1. monoclinic MnFe3B4 in Pm: DFT-PBE volume 8.1 Å^3/atom
2. tetragonal Ca3MgO4 in P4/mmm: SevenNet-l3i5 (machine-learned potential) volume 13.2 Å^3/atom
3. FeNiGe in P63/mmc, +1.6% biaxial strain in the (11-20) plane: MACE-MPA-0 (machine-learned potential) volume 12.5 Å^3/atom
4. orthorhombic VW2NbS8 in Pmm2, (010) plane strained biaxially by -1.5%: PBE+D3(BJ) volume 17.0 Å^3/atom
5. orthorhombic TiMoCo in Ima2, (100) plane strained biaxially by +1.2%: DFT-PBEsol volume 13.9 Å^3/atom
6. Ba5Mn2BiO10 in I4/mmm: PBE+U volume 16.4 Å^3/atom
7. monoclinic Ti4TaW3C4 in Cm: DFT-PBEsol volume 12.6 Å^3/atom
8. CsTlCl3 in Fm-3m: DFT-r2SCAN volume 34.9 Å^3/atom